| compound | symmetry | case | functional | remark | result |
|---|---|---|---|---|---|
| O6 Sc1 Y3 | R-3 | point defect Ni_Sc (site 1 of 2), 1 in 4 | PBEsol+SOC | - | M_tot per cell 1.004 μB; max. atomic spin moment m_s 0.748 μB; largest orbital moment magnitude on any atom 0.051 μB |
| Bi1 P1 Ti2 | P63/mmc | point defect Bi_P^0, 32-atom cell | r2SCAN | - | density of states within about 0.4 eV of the Fermi energy 0.505 states/eV per atom |
| MnAl6 | Cmcm | - | r²SCAN+rVV10 | - | density of states within about 0.4 eV of the Fermi energy 0.313 states/eV per atom |
| Nb1 Ni1 Sn1 | P63/mmc | point defect Sb_Sn, 1 in 12 | PBEsol | - | density of states within about 0.4 eV of the Fermi energy 0.864 states/eV per atom |
| Hf3 In2 Pd1 Pt2 Zn1(010) surface | Amm2 | 6.4 Å film | HSE03 | - | density of states within about 0.2 eV of the Fermi energy 0.910 states/eV per atom |
| N3 Sc1 Ti2(010) surface | Immm | 4.3 Å film | PBEsol | - | vacuum work function 2.37 eV |
| fluorite-type uranium dinitride(111) surface | - | 18.1 Å film | PBEsol | - | γ_surf 1.21 J/m² |
| Al1 Au2(001) surface | I41/amd | 5.7 Å film | r2SCAN | - | average nearest-neighbor distance 2.657 angstrom; extent of the slab's atomic coordinates along the surface normal 3.202 angstrom; minimum nearest-neighbour distance 2.657 angstrom |
| Mg1 O3 V1 | Cmcm | point defect Ga_V, 1 in 6 | r2SCAN | - | computed largest energy gap near the Fermi level 1.437 eV; computed energy gap between occupied and unoccupied states 0.023 eV |
| Al2 Pd3 Zn2(0001) surface | R-3m | 20.4 Å film | r2SCAN | - | vacuum work function 4.33 eV |
| Al1 In2 P1 Sb2 | P3m1 | point defect Hg_In (site 3 of 4), 1 in 16 | HSE06 | doubtful | M_tot per cell 0.000 μB; max. atomic spin moment m_s 0.000 μB |
| Ge1 Zr2 | - | film, in (100) orientation,, about 10 Å thick, with Hf for the outermost Zr | HISS | - | vacuum work function 3.91 eV |
| Co1 Fe3 Pt4(110) surface | P4/mmm | 9.5 Å film | HISS | doubtful: the cells may be in different spin or electronic states, so their differences needn't come from the stated change | net magnetic moment μ 1.75 μ_B/atom |
| LaCuS2 | P3m1 | (11-20) surface, 6.1 Å film | r2SCAN | - | electron affinity χ 2.56 eV |
| S1 Se1 Si1 | P21/c | - | HISS | - | computed E_g^dir 4.332 eV |
| Mo3 Se1 Te7 V1 | P3m1 | point defect As_Te (site 6 of 7), 1 in 21 | r2SCAN | doubtful: the moment doesn't fit the electron count, so bands are partly filled on this k-mesh | M_tot per cell 3.058 μB; max. atomic spin moment m_s 1.150 μB |
| Ge1 Pd3 Si2 Ti2 Zr1 | Cm | - | SevenNet-l3i5 (machine-learned potential) | - | average volume per atom 17.9 Å3/atom |
| As1 Ga4 P2 Sb1 | Pm | point defect Ga_P^0 (site 1 of 2), 32-atom cell, from the pure elements | r²SCAN+D4 | doubtful: it includes the strain energy of another functional's geometry | formation enthalpy 1.88 eV |
| Pb4 S3 Se1(010) surface | P21/m | 10.5 Å film | r2SCAN | - | valence band maximum below the vacuum level 4.70 eV |
| Al3 Ga1 In3 N7 | R3m | point defect V_In^0 (site 3 of 3), 42-atom cell, from the pure elements | PBEsol | - | formation enthalpy 5.91 eV |
| Ag1 Pt2 Zn2 | - | film, in (100) orientation,, about 7 Å thick (on the ordered crystal's own axes), with Pd for the outermost Pt | PBEsol | - | vacuum work function 4.49 eV |
| Ta3Si5C8 | P3m1 | Nb substituting for Ta (site 1 of 3), 11.1% Nb | HSEsol | - | density of states within about 0.4 eV of the Fermi energy 0.217 states/eV per atom |
| Zr5Cu2Al | I4/mmm | - | PBEsol | without LO-TO splitting | highest-frequency Γ mode without LO–TO splitting 264 cm^-1 |
| Ti2MoFe | P4/mmm | - | r2SCAN | - | elastic stiffness coefficient c13 127.7 GPa; elastic stiffness coefficient c33 294.7 GPa; elastic stiffness coefficient c44 62.74 GPa; ν_VRH 0.345; speed of sound (longitudinal, polycrystalline) 6.199 km s⁻¹; speed of sound (shear waves, polycrystal) 3.017 km s⁻¹ |